| crystal | symmetry | system | theory | remark | result |
|---|---|---|---|---|---|
| PbBaSSe | R3m, No. 160 | - | SevenNet-0 (machine-learned potential) | - | ΔH<sub>f</sub> -1.3 eV atom⁻¹ |
| BiSb3Te6 | Pm | sheet, 1 layer | PBEsol+D3 | - | E<sub>vac</sub> − E<sub>CBM</sub> 4.3 eV |
| rock-salt ScSe | Fm-3m | (001) surface, 21.6 Å film | PW91 | - | workfunction 3.2 eV |
| MnPdTe2 | P-3m1 | (10-10) surface, 14.3 Å film | CHGNet 0.3.0 (machine-learned potential) | - | specific surface energy 0.1 J/m² |
| SnSTe | Pm | sheet, 1 layer | PBE+D3(BJ) | doubtful | workfunction 5.5 eV |
| Si<sub>3</sub>GeSn<sub>2</sub> | P3m1, No. 156 | neutral native Ge interstitial (Ge<sub>i</sub>), cell size N<sub>atoms</sub> = 24 | LDA | - | N(E) within ~0.4 eV of E<sub>F</sub> 0.196 states/eV per atom |
| Al<sub>6</sub>N<sub>5</sub>P | P3m1, No. 156 | neutral missing N atom (v<sub>N</sub>) (site 1 of 5), cell size N<sub>atoms</sub> = 36 | PBEsol | - | average outward displacement of the defect's nearest neighbors 0.001 Å; max. displacement of host atoms 0.048 Å |
| B2 AlRh | Pm-3m, No. 221 | - | MACE-MPA-0 (machine-learned potential) | - | average volume per atom 14 Å^3/atom |
| Sn<sub>2</sub>Li<sub>7</sub> | Cmmm, No. 65 | In at the Sn position (In<sub>Sn</sub>) (next to 14 Li), on 1 of 8 sublattice sites | PBEsol | - | N(E) within ~0.4 eV of E<sub>F</sub> 0.210 states/eV per atom |
| Mn3Sn | P63/mmc | (0001) surface, 4.2 Å film | PBEsol | - | net spin moment 2.2 μB/atom |
| (111)-oriented ZrCs<sub>2</sub>I<sub>6</sub> surface | Fm-3m, No. 225 | 6.7-Å-thick slab | r2SCAN | - | ionization potential 6.0 eV |
| (001)-oriented cubic TiS<sub>2</sub> surface | - | 9.8-Å-thick slab | HSE06 | - | E<sub>vac</sub> − E<sub>CBM</sub> 5.5 eV |